Compound; Space group; Case; Functional; Remark; Result; expt.
perovskite NbCaO₃; -; -; DFT-r2SCAN; -; volume per atom 12.2 Å³ per atom; -
double perovskite RuNiLa₂O₆; -; -; DFT-HSE06; -; theoretical minimum direct band gap 1.82 eV; -
chromium dioxide; Pbcn; -; r2SCAN+U; -; r2SCAN+U lattice heat capacity per unit volume at 298 K in the harmonic approximation 3.19 MJ/(m³·K); -
ordered Cd₀.₄Zn₀.₆In₀.₄Ga₀.₆AsS; Pmm2; -; DFT-r2SCAN; -; formation enthalpy -0.62 eV/atom; -
IrLaCa₂Sr; P4/mmm; -; DFT-r2SCAN; -; "D_calc 4.48 g/cm^3; signed distance to the hull of all other phases (positive above) 29 meV per atom; crystal binding energy relative to isolated atoms 3.73 eV/atom; Fermi-level density of states 0.71 per eV per atom"; -
PtNiS₂Cl₂; P-3m1; -; r2SCAN+rVV10; -; volume per atom 19.8 Å³ per atom; -
MoZn₃O₄; P-4m2; -; r2SCAN+U; -; "largest local moment 2.03 μ_B; μ_0M 0.00 T; min(E_non-FM) − E_FM -423 meV per magnetic atom"; -
SnZnTl₂Te₄; I-42m; temperature: 300; Boltzmann equation in the hybrid HSE06; -; mean relative phonon linewidth at room temperature (BTE, HSE06) 21.92 %; -
Ni3InGe2; P6/mmm; -; DFT-r2SCAN; -; "D_calc 8.20 g/cm^3; signed distance to the hull of all other phases (positive above) -18 meV per atom; crystal binding energy relative to isolated atoms 4.29 eV/atom; Fermi-level density of states 0.27 per eV per atom"; -
Cs4Si4Te3Se7; Cc; -; DFT-HSE06; -; theoretical minimum direct band gap 2.94 eV; -
AsTe₂; P2₁/c; -; r2SCAN+rVV10; -; "D_calc 5.84 g/cm^3; signed distance to the hull of all other phases (positive above) 28 meV per atom; crystal binding energy relative to isolated atoms 2.67 eV/atom"; -
ZnAgRbTe₂; Pnma; temperature: 300; Boltzmann equation in PET-MAD, on a structure that the potential relaxed and DFT didn't; -; "Tr(κ_L)/3 at room temperature (BTE, ML interatomic potential) 0.48 W/(m·K); κ_L along the highest-κ_L direction (BTE, MLIP, 300 K) 0.60 W/(m·K); κ_L along the lowest-κ direction at room temperature (MLIP, BTE) 0.39 W/(m·K); MLIP-based Boltzmann-transport lattice thermal conductivity anisotropy (highest/lowest direction) at room temperature 1.51; average lattice thermal conductivity without isotope scattering at room temperature from the Boltzmann transport equation with a machine-learned interatomic potential 0.48 W/(m·K); average phonon linewidth-to-frequency ratio at room temperature from the Boltzmann transport equation with a machine-learned interatomic potential 6.59 %"; -
nitrosonium tetrafluoroborate(210) surface; P2₁2₁2₁; -; r2SCAN+rVV10; -; surface energy γ 0.25 J m⁻²; -
SnZn₃Cs₂Te₆; C2/c; temperature: 300; r2SCAN+rVV10; -; "lattice thermal conductivity along the most conductive direction at room temperature (BTE, r2SCAN) 0.59 W/(m·K); directionally averaged lattice thermal conductivity κ_l at room temperature for a monoisotopic composition (Peierls–Boltzmann equation, r2SCAN) 0.49 W/(m·K); fractional four-phonon contribution to the inverse lifetime of heat-carrying phonons at room temperature from Boltzmann transport theory at the r2SCAN level 20.6 %; mean free path above which phonons carry half of the heat at room temperature (Boltzmann transport, r²SCAN) 10.9 nm; r2SCAN-BTE κ_l ∥ a at room temperature 0.59 W/(m·K); lattice thermal conductivity along the b axis at room temperature (BTE, r2SCAN) 0.57 W/(m·K)"; -
InBiSe; Pnma; -; r2SCAN+rVV10; -; "D_calc 7.27 g/cm^3; crystal binding energy relative to isolated atoms 3.08 eV/atom"; -
MgGe₄S₂; R-3m; wavelength: 850, thickness: 1500, diameter: 30, bias: 3, gap: HSE06, bands: hse06, electron mobility: 640, hole mobility: 277; a device simulation on DFT inputs; with an input set by hand; "μ_e in the photodiode 640.0 cm²/Vs; photodiode hole mobility μ_h 277.0 cm²/Vs"; -
Al₂GaZn; R3m; -; r2SCAN+rVV10; -; bulk modulus 86 GPa; -
germanium monosulfide; R-3m; -; r2SCAN+rVV10; -; formation enthalpy -0.27 eV/atom; GeS (orthorhombic, Pnma): formation enthalpy = -69 kJ/mol
alpha-calcium silicon nitride; -; -; DFT-r2SCAN; -; bulk modulus 147 GPa; -
ZnCuLi₄Si₂; P-4m2; -; DFT-r2SCAN; -; "lowest principal plasma energy 5.36 eV; plasma frequency anisotropy ω_p,mid/ω_p,max along the principal axes 1; planar-surface α_s 43 %; visible light transmission (VLT) at 10 nm film thickness 74 %; LSPR quality factor −ε′/ε″ (λ = 633 nm) 0.00; reflectivity at 633 nm 11 %"; -
TiHf₂O₆; Pca2₁; -; r2SCANh; -; "theoretical minimum direct band gap 4.56 eV; theoretical energy gap including spin-orbit interaction 4.47 eV; D_calc 8.50 g/cm^3; signed distance to the hull of all other phases (positive above) 26 meV per atom"; -
Zn₄Ti₃Sc; Im-3m; -; DFT-PBEsol; -; formation enthalpy -0.22 eV/atom; -
Tl2SiTe3; P-1; temperature: 600, bands: hse06, carriers: electrons, doping: 19; AMSET without the carriers' screening of phonons (r2SCAN's bands fitted to HSE06's, with spin-orbit coupling); -; "thermoelectric power from AMSET for 10¹⁹ electrons/cm³ at 600 K -422 μV K⁻¹; maximum n-type power factor at 600 K (AMSET) 7.5 μW/(cm K²); AMSET-calculated best-axis power factor (PF) at 600 K, maximized over electron concentration 13.3 μW/(cm K²); best-to-worst-axis S²σ ratio at 600 K from AMSET, at the electron concentration that maximizes the best-axis S²σ 3.4; ZT at optimal n-type doping (T = 600 K, assumed κ_L) 0.37"; -
bismuth oxyiodate; Pca2₁; -; r2SCAN+rVV10; -; "D_calc 7.52 g/cm^3; signed distance to the hull of all other phases (positive above) -45 meV per atom; crystal binding energy relative to isolated atoms 3.43 eV/atom"; -